Task: estimate the optB88-vdW result for a neutral Pd interstitial in LaPd6Bi (P4/mmm) (32-atom cell, from the pure elements) (remark: doubtful: it includes the strain energy of another functional's geometry).
Answer: E_f 1.07 eV

Task: estimate the optB88-vdW result for Pt2Nb3Ta3 (R32).
Answer: computed energy band gap 0.00 eV